{"formula": "gas-phase reaction Al(dmap)3 → Al(dmap)2 + dmap", "case": "dmap: 1-dimethylamino-2-propoxo", "xc": "r²SCAN-D4//PBE0-D3(BJ)", "remark": "not checked against measurements", "bond dissociation enthalpy, ΔH_298 [kJ mol⁻¹]": 457.4}
{"formula": "gas-phase reaction Hf(OH)3 → Hf(OH)2 + OH", "xc": "r²SCAN-D4//PBE0-D3(BJ)", "remark": "not checked against measurements", "bond dissociation enthalpy, ΔH_298 [kJ mol⁻¹]": 541.4}